When the F-terminated diamond(100)–Hf₂Cu interface is calculated with r²SCAN, the interface energy is -2.33 J/m².
We ran r²SCAN on CoSi2 on Si(001), with segregated Er and found that its interface energy is 0.77 J/m².